First-principles data

Within HSE06, tetragonal SrIr2Si2 in I4/mmm is found to have a single-crystal elastic constant C33 of 143.2 GPa, a single-crystal elastic constant C44 of 98.71 GPa, a polycrystalline Poisson's ratio ν (Hill average) of 0.180, a longitudinal wave velocity of the polycrystalline aggregate of 5.066 km s⁻¹, a transverse acoustic velocity v_T in polycrystalline form of 3.164 km s⁻¹ and a Debye temperature from elastic constants of 398.7 K.